First-principles data

We ran r2SCAN on monoclinic SrCaYRuO6 (Pc) and found that its largest site-resolved magnetic moment is 1.60 Bohr magnetons, its Js is 0.00 T and its energy gain of the FM state over the most stable alternative spin configuration is -29 meV per magnetic atom.
We ran r2SCAN+rVV10 on monoclinic LiBaGaN2 (P21/c) and found that its computed direct band gap is 2.39 eV.
We ran OFR2 on CrCo3 (P63/mmc) and found that its V/N is 10.3 Å3/atom.
When ZrSiSe (I4/mmm) is calculated with r2SCAN+rVV10, the bulk elastic modulus is 102 GPa. In experiments on ZrSiSe (tetragonal P4/nmm), the bulk modulus is 80 GPa (298 K, Birch-Murnaghan fit, B0' = 16, high-pressure synchrotron XRD).
We ran r2SCAN+rVV10 on Cs3Gd2I9 (P63/mmc) and found that its mass density is 4.78 g/cm³, its E_compound − E_competing phases is 4 meV atom⁻¹ and its cohesion energy is 3.42 eV/atom. When Cs3Gd2I9 (P63/mmc) is measured, the density is 4.7 g/cm³ (Ce-doped).
We ran HSE06 on monoclinic K2(SH)(SeH) (Pm) and found that its computed VBM–CBM gap is 4.11 eV.
We ran r2SCAN+rVV10 on tetragonal ordered CdTe0.5Se0.5 (I-42d) and found that its enthalpy of formation is -0.62 eV/atom.
When a neutral vacancy on the silicon sublattice in trigonal Cs2BeSiH6 (P3m1) is calculated with r2SCAN, the total magnetic moment change ΔM upon vacancy formation is 0.00 Bohr magnetons.